We ran DFT-PBE on Ba2PdZn in #38 and found that its density is 5.36 g/cm³, its energy above competing phases is -24 meV/atom, its cohesive energy is 2.56 eV/atom and its states at Fermi level is 0.73 per eV per atom.